DFT results

With DFT-LDA, we obtain for a Pd5Au4Ag2(1 0 0) slab (P-1, no. 2) (4.8 Å thick film) (remark: doubtful: it includes the strain energy of another functional's geometry) a surface energy of 2.1 J/m2. With MEAM (force field), we obtain for a Co4Pt(1 1 0) slab (I4/m, no. 87) (12.0 Å thick film) a surface energy of 2.1 J/m2.